DFT results

Within r²SCAN, Co6TiSi4 in P-6m2 is found to have a volume per atom of 11 Å³ per atom. Au2CuAgGe8P8 in P2 was studied in GGA-PBEsol, where its volume per atom equals 19 Å³ per atom. ScPd6Ge2 in P-62m, No. 189 was studied in SCAN+rVV10, where its volume per atom equals 15 Å³ per atom. Ca3PBrCl2 in P4/mmm, No. 123 was studied in LAK, where its volume per atom equals 27 Å³ per atom.